DFT-PBEsol gives In6N2P2SbAs [P1] a volume of 23.2 Å³ per atom.

MACE-MPA-0+D3(BJ) (machine-learned potential) predicts that HfSnPtSe<sub>6</sub> [Cm, No. 8] has an energy of formation of -0.68 eV per atom.

PET-OMAD-S (machine-learned potential) predicts that VPd<sub>7</sub> [I4/mmm, No. 139] (uniaxial strain ε = -1% along [110]) has an energy relative to the unstrained cell of 0.817 meV/atom and a uniaxial stress, positive in tension of -1.953 GPa.

DFT-PBEsol predicts that Hf2ZrLiN [P4/mmm] has a volume of 17.1 Å³ per atom.